Calculated properties

According to revPBE, a sheet of SnGe2Bi3Sb3Se12 (remark: doubtful: it includes the strain energy of another functional's geometry) has a mixing enthalpy ΔH_mix with respect to GeBiSbSe₄ and SnBiSbSe₄ in the same 2D structure of -1.854 meV per atom.